Simulation summary

| formula | space group | case | method | remark | result |
|---|---|---|---|---|---|
| SrPd8Cu4 | I4/mmm | - | r2SCAN, with independent particles | - | film's extinction coefficient k at 365 nm 2.71; film's refractive index n at 365 nm 2.18 |
| Ni2Ge | Pnma | - | DFT (r2SCAN) | - | phonon-limited resistivity at 300 K along the best direction in r2SCAN 21.22 μΩ cm |
| SnHfO4 | Cmmm | - | Boltzmann equation in r2SCAN | - | share of the lattice thermal conductivity that is tunnelling between modes at 300 K by the Boltzmann equation in r2SCAN 1.01 %; ratio of the lattice thermal conductivity in r2SCAN at 300 K in the best direction to that in the worst 1.84; lattice thermal conductivity in r2SCAN at 300 K in the worst direction 25.41 W/(m K); mean width of the phonons, as a share of their frequency, in r2SCAN at 300 K 1.0 %; mean lattice thermal conductivity at 300 K by the Boltzmann equation in r2SCAN 33.10 W/(m K) |
| MgAlCrO4 | Imma | - | DFT (r2SCAN) | - | density 4.01 g/cm³; energy above competing phases 3 meV/atom; cohesive energy 5.82 eV/atom |
| La3AlTe6 | Cmc21 | - | Boltzmann equation in r2SCAN+rVV10 | - | share of the lattice thermal conductivity that is tunnelling between modes at 300 K by the Boltzmann equation in r2SCAN 7.62 %; ratio of the best direction's lattice thermal conductivity to the worst's at 300 K by the Boltzmann equation in r2SCAN 1.22; lattice thermal conductivity in its worst direction at 300 K by the Boltzmann equation in r2SCAN 1.36 W/(m K); mean width of the phonons, as a share of their frequency, at 300 K by the Boltzmann equation in r2SCAN 1.23 %; mean lattice thermal conductivity at 300 K by the Boltzmann equation in r2SCAN 1.52 W/(m K) |
| Co3Li2O6 | Cc | - | r2SCAN+U+rVV10 | - | volume 9 Å³ per atom |
| Fe2GeO4 | Fd-3m | temperature: 300, grain: 1 | Boltzmann equation in the hybrid HSE06 | without scattering by spins, k-mesh untested | mean lattice thermal conductivity at 300 K by the Boltzmann equation in HSE06 11.50 W/(m K); lattice thermal conductivity in its worst direction at 300 K by the Boltzmann equation in HSE06 10.76 W/(m K); ratio of the best direction's lattice thermal conductivity to the worst's at 300 K by the Boltzmann equation in HSE06 1.10; mean lattice thermal conductivity in grains of 1 nm at 300 K by the Boltzmann equation in HSE06 1.51 W/(m K) |
| AlMg2AgTe4 | I-42m | - | hybrid DFT (HSE06) | - | calculated least direct gap 2.68 eV |